* Ba₂SrO₃ (Immm): r2SCAN meta-GGA hole eff. mass (b direction) 0.37 m_e, effective hole mass parallel to a 12 m_e, effective hole mass along the crystallographic c axis 35 m_e
* Zn2MnSe3 (Cc): r2SCAN meta-GGA hole mass 3° off the a-axis 1.1 m_e, hole eff. mass (b direction) 1.1 m_e, hole effective mass at 3° from the normal to the ab plane 2.8 m_e
* Cs2CePd3F12 (R-3m): r2SCAN meta-GGA ab-plane hole mass 3.5 m_e
* NaUBr₄ (C2/m): r2SCAN+rVV10 hole eff. mass (b direction) 2.7 m_e